Calculated properties

the elementary step SiCl3CH3* → SiCl2CH3* + Cl* on the Si-terminated (011) surface of MnP-type RhSi (axes b < a < c) was studied in rev-vdW-DF2 (remark: not checked against measurements), where its reaction energy E_rxn, non-interacting separate adsorbates equals -1.10 eV. The reaction [S]* + HfCl4 → Cl* + [S]HfCl3* at a full inhibitor layer of butanethiol (bound by BuSH → C4H9* + S* + ½ H2; 2.7 per nm²) on bare W(110) (1.48 nm² cell) was studied in rev-vdW-DF2//r2SCAN+rVV10 (remark: not checked against measurements), where its reaction energy with the products still adsorbed, referenced to the separated reactants equals -0.50 eV and its overall energy change of reaction from isolated reactants to isolated products equals 4.00 eV. Within RPBE//r2SCAN+rVV10, the reaction Cl* + H* → HCl(g) (recombinative desorption) at the two atoms of one dimer (Si-Cl and Si-H) on otherwise clean Si(001)-2×1 with one As atom in the nearest like top site not bonded to the site (surface supercell of 2.36 nm²) (remark: not checked against measurements) is found to have an overall reaction energy, products separated of 2.38 eV, a reaction energy to the adsorbed products, before desorption of 2.52 eV and an E_des of the gaseous product of -0.14 eV. the reaction cyclo[CH(SiH2)CHCHCHCH]* → cyclo[CH(SiH)CHCHCHCH]* + H* on Si-terminated hexagonal MoSi2(10-11) was studied in optB88-vdW//rev-vdW-DF2 (remark: not checked against measurements), where its reaction energy E_rxn, non-interacting separate adsorbates equals -0.54 eV. Within RPBE//r2SCAN+rVV10, the reaction SiH2* → SiH* + H* (decomposition of an adsorbed fragment; the group's H moves to a surface Si atom that is two bonds from its site) bridging the two atoms of one dimer (Si and Si) on otherwise bare Si(001)-(2×1) strained +3.0% in plane (surface supercell of 2.51 nm²) (remark: not checked against measurements; a bare dimer is flat rather than buckled in some state; on this stretched face a flat dimer may be lower; the path was followed in a higher electronic state) is found to have a reaction energy ΔE of 0.29 eV. Within rev-vdW-DF2, the elementary step SiCl3F* + * → SiCl3* + F* on NiSi2(111) with Si termination (remark: not checked against measurements) is found to have a reaction energy E_rxn, non-interacting separate adsorbates of -0.82 eV. Within RPBE//rev-vdW-DF2, CHCHCHCHCCH* + O* → CHCCHCHCCH* + OH* on Mo(111) (remark: not checked against measurements) is found to have a reaction energy E_rxn, non-interacting separate adsorbates of -0.41 eV. Within rev-vdW-DF2 on r2SCAN+rVV10 geometries, the reaction Si-O + H2O → Si-OH + H-O of one molecule with one Si-O bond in densified vitreous SiO2 (lowest value found among bonds of this type) (remark: the same calculation in r2SCAN+rVV10 missed its lab check on reaction energies; the glass is a bond-switching model) is found to have an E(product) − E(empty glass) − E(free molecule) of -0.58 eV. Within rev-vdW-DF2, the reaction Ti(CH3CH(CH3)OH)(CH3CH(CH3)O)N* → Ti(CH3CH(CH3)O)N* + CH3CH(CH3)OH* on N/Ti-terminated TiN(100) (remark: this method puts whole depositions too far uphill) is found to have a reaction energy E_rxn, non-interacting separate adsorbates of 0.83 eV. Within optB88-vdW//rev-vdW-DF2, CH3NC(CH3)NCH* + O* → CH3NC(CH3)NC* + OH* on Rh(111) (remark: not checked against measurements) is found to have a reaction energy E_rxn, non-interacting separate adsorbates of 0.05 eV. Within r2SCAN+rVV10//rev-vdW-DF2, Al(CH3O)Cl2(a) → AlCl2(a) + CH3O(a) at the Al-terminated Al3Ta(110) surface (remark: this method puts whole depositions too far uphill) is found to have a reaction energy E_rxn, non-interacting separate adsorbates of 0.89 eV. the reaction CH3C(CH)CHC(CH2)CH3* → CH3C(C)CHC(CH2)CH3* + H* on Ru(0001) was studied in r2SCAN+rVV10//rev-vdW-DF2 (remark: not checked against measurements), where its reaction energy E_rxn, non-interacting separate adsorbates equals -0.47 eV. Within optB88-vdW//rev-vdW-DF2, the reaction hfac* + N2H4* → Hhfac* + NH2NH* on Cu(111) (Hhfac: hexafluoroacetylacetone (enol), hfac: hexafluoroacetylacetonate) (remark: not checked against measurements) is found to have a reaction energy E_rxn, non-interacting separate adsorbates of 0.22 eV. Within r2SCAN+rVV10//rev-vdW-DF2, the step in which adsorbed AlH(CH3)2Cl and adsorbed Rh(PF3)2 react to give adsorbed Al(CH3)2Cl and adsorbed RhH(PF3)2 on Al/Rh-terminated RhAl(110) (remark: this method puts whole depositions too far uphill; a bond is so stretched that an adsorbate may be little more than its pieces) is found to have a reaction energy E_rxn, non-interacting separate adsorbates of 0.29 eV. The reaction O-[C4H12NSi]* + Mo(NMe2)4 → O-Mo(NMe2)3* + [C4H12NSi]NMe2 (Mo(NMe2)4 = tetrakis(dimethylamido)molybdenum) at a full inhibitor layer of bis(dimethylamino)dimethylsilane (bound by SiMe2(NMe2)2 + H* → SiC4H12N* + C2H7N; 1.8 per nm²) on amorphous Al2O3 surface bearing 7.2 OH groups per nm² (supercell area of 1.11 nm²) was studied in optB88-vdW//r2SCAN+rVV10 (remark: not checked against measurements; one patch of a glass that a learned potential made; the slab has a lower form), where its overall energy change of reaction from isolated reactants to isolated products equals 0.67 eV. Within RPBE//rev-vdW-DF2, the surface reaction CH3NCHC(CH2)OH* → CH3NCHC(CH2)O* + H* on the Ni-terminated δ-Ni2Si(100) surface (axes b < a < c) (remark: not checked against measurements) is found to have a reaction energy E_rxn, non-interacting separate adsorbates of 0.04 eV.